{"compound": "orthorhombic Na2LuMoO4(PO4)", "space_group": "Ibca", "system": "Na_Lu defect, in the growth that favours it most", "method": "r²SCAN with HSE06 band edges", "remark": "further charges may be stable", "formation energy at the VBM for charge state -1 [eV]": 4.19, "formation energy at the VBM for charge state -2 [eV]": 6.52}
{"compound": "LiGeBO4", "space_group": "I-4", "system": "Be on B's site, in the growth that favours it most", "method": "r²SCAN with HSE06 band edges", "remark": "further charges may be stable", "formation energy at the VBM for charge state 0 [eV]": 2.43, "formation energy at the VBM for charge state -1 [eV]": 4.13}
{"compound": "monoclinic MgTeO4", "space_group": "P2/c", "system": "Mg_Te defect, in equilibrium with the phases into which the crystal would decompose", "method": "r²SCAN with HSE06 band edges", "remark": "further charges may be stable", "formation energy at the VBM for charge state 0 [eV]": 6.68, "formation energy at the VBM for charge state -1 [eV]": 8.17, "formation energy at the VBM for charge state -2 [eV]": 10.36, "formation energy at the VBM for charge state -3 [eV]": 14.11, "formation energy at the VBM for charge state -4 [eV]": 18.48}
{"compound": "wurtzite boron nitride", "system": "V_N defect, in the growth that favours it most", "method": "r²SCAN with HSE06 band edges", "remark": "further charges may be stable", "formation energy at the VBM for charge state -3 [eV]": 18.40}
{"compound": "tetragonal AgMg2GaS4", "space_group": "I-42m", "system": "Zn_Ga defect, in the growth that favours it most", "method": "r²SCAN with HSE06 band edges", "remark": "further charges may be stable", "formation energy at the VBM for charge state -1 [eV]": 1.96}
{"compound": "Sr2SnO4", "space_group": "Cmce", "system": "interstitial Sr, in the growth that favours it most", "method": "r²SCAN with HSE06 band edges", "remark": "further charges may be stable", "formation energy at the VBM for charge state +2 [eV]": -2.61, "formation energy at the VBM for charge state +1 [eV]": 1.92, "formation energy at the VBM for charge state 0 [eV]": 6.50}
{"compound": "monoclinic Na2Ca3B5O8(SO4)2(OH)2Cl", "space_group": "C2/c", "system": "Se_Cl defect, in the growth that favours it most", "method": "r²SCAN with HSE06 band edges", "formation energy at the VBM for charge state +3 [eV]": -2.95, "formation energy at the VBM for charge state +2 [eV]": -1.81, "formation energy at the VBM for charge state 0 [eV]": 1.77, "formation energy at the VBM for charge state -1 [eV]": 5.00}
{"compound": "triclinic RuSi4P4", "space_group": "P1", "system": "Se_P defect, site 1a at 0.34 0.23 0.76, in the growth that favours it most", "method": "r²SCAN with HSE06 band edges", "formation energy at the VBM for charge state +1 [eV]": -0.28, "formation energy at the VBM for charge state 0 [eV]": 1.92, "formation energy at the VBM for charge state -1 [eV]": 3.59}
{"compound": "orthorhombic Th2S5", "space_group": "Pbcn", "system": "V_Th defect, in the growth that favours it most", "method": "r²SCAN with HSE06 band edges", "remark": "further charges may be stable", "formation energy at the VBM for charge state +4 [eV]": 2.34, "formation energy at the VBM for charge state +3 [eV]": 2.25, "formation energy at the VBM for charge state +2 [eV]": 1.98, "formation energy at the VBM for charge state +1 [eV]": 2.69, "formation energy at the VBM for charge state 0 [eV]": 2.45, "formation energy at the VBM for charge state -1 [eV]": 3.32}
{"compound": "zircon-type hafnium silicate", "system": "Ti_Si defect, in the growth that favours it most", "method": "r²SCAN with HSE06 band edges", "remark": "further charges may be stable", "formation energy at the VBM for charge state 0 [eV]": 1.00, "formation energy at the VBM for charge state -1 [eV]": 6.71, "formation energy at the VBM for charge state -2 [eV]": 13.54}
{"compound": "hexagonal rubidium disulfide (Rb2S2)", "space_group": "P-62m", "system": "N_S defect, site 2e at 0 0 0.32, in the growth that favours it most", "method": "r²SCAN+rVV10 with HSE06 band edges", "formation energy at the VBM for charge state +1 [eV]": 2.18, "formation energy at the VBM for charge state 0 [eV]": 3.34, "formation energy at the VBM for charge state -1 [eV]": 6.03}
{"compound": "monoclinic silver tellurite (Ag2TeO3)", "space_group": "P2_1/c", "system": "V_Te defect, in equilibrium with the phases into which the crystal would decompose", "method": "r²SCAN with HSE06 band edges", "remark": "further charges may be stable", "formation energy at the VBM for charge state +1 [eV]": 2.76, "formation energy at the VBM for charge state 0 [eV]": 3.45, "formation energy at the VBM for charge state -2 [eV]": 6.10, "formation energy at the VBM for charge state -3 [eV]": 7.79, "formation energy at the VBM for charge state -4 [eV]": 9.86}
{"compound": "orthorhombic Ca2Al2Sn2O9", "space_group": "Pbcn", "system": "V_Al defect, in the growth that favours it most", "method": "r²SCAN with HSE06 band edges", "remark": "further charges may be stable", "formation energy at the VBM for charge state +3 [eV]": 1.59, "formation energy at the VBM for charge state +2 [eV]": 2.41, "formation energy at the VBM for charge state +1 [eV]": 3.82, "formation energy at the VBM for charge state 0 [eV]": 5.60, "formation energy at the VBM for charge state -1 [eV]": 8.33, "formation energy at the VBM for charge state -2 [eV]": 10.91}
{"compound": "orthorhombic Y4GeO8", "space_group": "Pnma", "system": "F_O defect, site 4c at 0.12 0.25 0.78, in the growth that favours it most", "method": "r²SCAN with HSE06 band edges", "remark": "further charges may be stable", "formation energy at the VBM for charge state +1 [eV]": -2.26}
{"compound": "rhombohedral LuBi3O6", "space_group": "R-3", "system": "N_O defect, site 18f at 0.05 0.2 0.39, in the growth that favours it most", "method": "r²SCAN with HSE06 band edges", "remark": "further charges may be stable", "formation energy at the VBM for charge state +1 [eV]": 2.36, "formation energy at the VBM for charge state -1 [eV]": 4.28}
{"compound": "triclinic Nb2S9", "space_group": "P-1", "system": "H_i defect, in the growth that favours it most", "method": "r²SCAN+rVV10 with HSE06 band edges", "formation energy at the VBM for charge state +1 [eV]": 0.35, "formation energy at the VBM for charge state 0 [eV]": 0.66, "formation energy at the VBM for charge state -1 [eV]": 1.36}
{"compound": "rhombohedral Li4SrP2", "space_group": "R-3m", "system": "O_P defect, in the growth that favours it most", "method": "r²SCAN with HSE06 band edges", "formation energy at the VBM for charge state +1 [eV]": 0.35, "formation energy at the VBM for charge state 0 [eV]": 1.98, "formation energy at the VBM for charge state -1 [eV]": 3.68}
{"compound": "cubic GaAl3N4", "space_group": "P-43m", "system": "V_Al defect, in the growth that favours it most", "method": "r²SCAN with HSE06 band edges", "formation energy at the VBM for charge state +3 [eV]": 4.59, "formation energy at the VBM for charge state -2 [eV]": 12.17, "formation energy at the VBM for charge state -3 [eV]": 15.69}
{"compound": "Sr4Ta2O9", "space_group": "P63/m", "system": "Eu on Sr's site, site 2b at 0 0 0, in the growth that favours it most", "method": "r²SCAN with HSE06 band edges", "formation energy at the VBM for charge state +2 [eV]": -3.18, "formation energy at the VBM for charge state +1 [eV]": -3.31, "formation energy at the VBM for charge state 0 [eV]": 0.12, "formation energy at the VBM for charge state -1 [eV]": 5.52}
{"compound": "monoclinic Cu2CdSnTe3S", "space_group": "Cm", "system": "V_Te defect, site 2a at 0.61 0 0.19, in the growth that favours it most", "method": "r²SCAN+rVV10 with HSE06 band edges", "remark": "further charges may be stable", "formation energy at the VBM for charge state 0 [eV]": 1.35}
{"compound": "orthorhombic Mg2ZnO3", "space_group": "Cmc2_1", "system": "Zn_i defect, in the growth that favours it most", "method": "r²SCAN with HSE06 band edges", "remark": "further charges may be stable", "formation energy at the VBM for charge state +2 [eV]": -2.44}
{"compound": "orthorhombic Y2ZnS4", "space_group": "Pnma", "system": "Tm_Y defect, site 4a at 0 0 0, in the growth that favours it most", "method": "r²SCAN with HSE06 band edges", "formation energy at the VBM for charge state 0 [eV]": 0.01}
{"compound": "monoclinic Zr(PO4)F", "space_group": "C2/c", "system": "V_O defect, site 8f at 0.16 0.01 0.41, in the growth that favours it most", "method": "r²SCAN with HSE06 band edges", "formation energy at the VBM for charge state +2 [eV]": -4.93, "formation energy at the VBM for charge state +1 [eV]": -1.06, "formation energy at the VBM for charge state 0 [eV]": 1.61, "formation energy at the VBM for charge state -1 [eV]": 7.01}
{"compound": "tetragonal AgZn2AlSe4", "space_group": "I-42m", "system": "Zn_Al defect, in the growth that favours it most", "method": "r²SCAN with HSE06 band edges", "formation energy at the VBM for charge state +1 [eV]": 1.07, "formation energy at the VBM for charge state 0 [eV]": 1.09, "formation energy at the VBM for charge state -1 [eV]": 1.29}